First-principles data

CO2 (space group P42/mnm), at 1 GPa
functional: PBEsol+D3
lowest optical phonon at the zone centre (negative if imaginary): 131.6 cm⁻¹

Ti3TaCo4 (space group P4/mmm)
functional: SevenNet-l3i5 (machine-learned potential)
bulk modulus: 174 GPa

InB₃P₃As (space group Cm, #8), -1% equibiaxial strain in (001)
functional: DFT-HSE06
remark: doubtful
calculated smallest direct gap: 0.712 eV

WTi₂Se₆ (space group P-6m2, #187)
functional: TM
density of states within about 0.2 eV of the Fermi level: 0.251 states/eV per atom

Fe₃Ir₈ (space group C2/m, #12), shear strain of +1.12% between the [001] and [010] directions
functional: DFT-HSE06
net moment: 1.0 μB/atom

NbMoAs₄ (space group P2/m, #10), shear strain of +1.5% between the [010] and [001] directions
functional: DFT-r2SCAN
mean distance to the nearest neighbour: 2.574 Å
shortest distance from Nb to its first shell of neighbours: 2.628 Å
longest distance from Nb to its first shell of neighbours: 3.376 Å

Y₃CuO₆ (space group P-1, #2)
functional: MACE-MPA-0 (machine-learned potential)
lowest optical phonon at the zone centre (negative if imaginary): 82.85 cm⁻¹

Sc4Au3Cu (space group P4/mmm)
functional: DFT-r2SCAN
energy of formation: -0.7 eV/atom

C9H8BrNS (space group P-1), at 0.5 GPa
functional: r2SCAN+D3(BJ)
remark: doubtful: the cells may differ in a second way, such as a distortion that only some of them made, so their differences needn't come from the stated change
mean electron mass: 2.00 m_e

CuIn₂Bi (space group R3m, #160), +2.4% equibiaxial strain in (0001)
functional: SCAN
density of states within about 0.2 eV of the Fermi level: 0.383 states/eV per atom
mean Fermi velocity: 9.884 10⁵ m/s

BaAg₂CuF₈ (space group I-4, #82), under 10 GPa pressure
functional: vdW-DF-C09
remark: doubtful: the run may have ended in a false, metastable or unconverged electronic or spin state
density of states within about 0.4 eV of the Fermi level: 0.367 states/eV per atom
largest spin moment on one atom: 0.000 μB

CBr₃F₃Ge (space group C2/m, #12), in the unit cell of CCl₃F₃Ge
functional: r2SCAN+D3(BJ)-ATM
calculated smallest direct gap: 3.701 eV

Cd₅ZnS₃Se₃ (space group P3m1, #156), -0.75% equibiaxial strain in (10-10)
functional: AM05
hole mass (harmonic mean over directions): 0.290 m_e

TaTiNb₄Ge₄ (space group P4/m, #83), +2.25% equibiaxial strain in (110)
functional: PBEsol+DMFT
largest lasting moment of a d shell in the paramagnet: 0.150 μB
largest instantaneous moment of a d shell: 1.726 μB
mass enhancement of the quasiparticles: 1.108

Sc3CoPt2 (space group P4/mmm), at 8 GPa
functional: DFT-r2SCAN
calculated band gap: 0.0 eV

In2S2Se (space group R-3m)
functional: r2SCAN+D3(BJ)
volume: 23 Å³/atom

TiCo2 (space group C2/m)
functional: DFT-PBEsol
density: 7.957 g/cm³
mean distance to the nearest neighbour: 2.453 Å
lattice constant a: 7.867 Å
lattice constant b: 3.649 Å
lattice constant c: 4.978 Å
β of the conventional cell: 104.5 °

NaHCl₂ (space group Pnnm, #58), [010] axis strained by +4.5%, remaining dimensions unchanged
functional: DFT (LDA)
mean electron mass: 0.42 m_e

ordered W₀.₇₅Mo₀.₂₅O₃ (space group Pmm2, #25)
functional: DFT-PBEsol
volume: 14 Å³/atom

Sc₂TaFe (space group Imm2, #44)
functional: DFT (LDA)
energy of formation: -0.1 eV/atom

K₂Li₂SrP₂ (space group R-3m, #166), -3% equibiaxial strain in (0001)
functional: DFT-PBEsol
energy relative to the unstrained cell: 10.19 meV/atom
mean in-plane stress, positive in tension: -1.804 GPa

La2Zn5Ga3 (space group P-4m2)
functional: PET-OMat-S (machine-learned potential)
remark: without LO-TO splitting
top optical phonon: 214 cm-1

V₃Pt₅ (space group Cmmm, #65)
functional: SevenNet-0 (machine-learned potential)
bulk modulus: 246 GPa

NbRuAl (space group Amm2, #38)
functional: SCAN
volume: 15 Å³/atom

RuWMoO₈ (space group Cm, #8), +0.75% equibiaxial strain in (100)
functional: PBEsol+DMFT
calculated band gap: 0.0 eV

Y₅Mo₂Se₁₂ (space group C2/m, #12)
functional: DFT-r2SCAN
density: 5.296 g/cm³
mean distance to the nearest neighbour: 2.674 Å
lattice constant a: 15.55 Å
lattice constant b: 7.235 Å
lattice constant c: 9.269 Å
β of the conventional cell: 107.7 °

Re₃Fe (space group P6₃/mmc, #194)
functional: DFT-HSE06
remark: doubtful
largest spin moment on one atom: 3.050 μB

TlAlW₂O₈ (space group P-3m1, #164)
functional: DFT-PBEsol
bulk modulus: 43 GPa

C₃H₅Br₅NNb (space group Pna2₁, #33)
functional: HSE06+D3(BJ)
calculated band gap: 2.7 eV

GdCoGe₃ (space group Pmn2₁, #31)
functional: PET-OMat-S (machine-learned potential)
bulk modulus: 90 GPa

BaZnIn6 (space group P4/mmm)
functional: DFT-HSE06
density of states within about 0.2 eV of the Fermi level: 0.245 states/eV per atom

xenon (space group P6₃/mmc, #194)
functional: r2SCAN+rVV10
mean electron mass: 0.38 m_e